Computed values

| formula | space group | system | functional | result |
|---|---|---|---|---|
| RbGdTe4 | P4/nbm, tetragonal | point defect Sr_Gd, 1-in-4 replacement | SevenNet-0+D3(BJ) (machine-learned potential) | energy of substitution 0.56 eV |
| CaAlAsO (11-20) | P63mc, hexagonal | 5.8 Å thick film | HSE06 | computed E_g^dir 2.416 eV |
| YSI | Pmmn, orthorhombic | ultrathin sheet, 2 monolayers | LDA | ionization energy 6.72 eV |
| BaCaCdAs2 | Cmc21, orthorhombic | - | r2SCAN | mean atomic volume 28.5 A^3/atom |